Calculated properties

## Ag₃InO₂ (R3̄m, rhombohedral), substitutional Mg impurity at the In site (MgIn), 1 out of 4
DFT (r2SCAN) results
density of states within about 0.4 eV of the Fermi level: 0.158 states/eV per atom